Simulation summary

| crystal | theory | remark | adsorption energy referenced to the isolated gas-phase atom (negative if bound) [eV] |
|---|---|---|---|
| a single Al adatom on Ta(110) under 3% of biaxial compression | r2SCAN+rVV10 | this method missed its lab check on metal adatoms | -3.986 |
| one Co adatom on 0.25 ML N/Cu(100) | RPBE | the same calculation in r2SCAN+rVV10 missed its lab check on metal adatoms; the adatom is metastable, as it's lower once it enters or rearranges the surface; the added element's arrangement is assumed | -2.951 |
| isolated Ta adatom on Al(111) under 1.5% biaxial compressive strain | RPBE | the same calculation in r2SCAN+rVV10 missed its lab check on metal adatoms | -4.089 |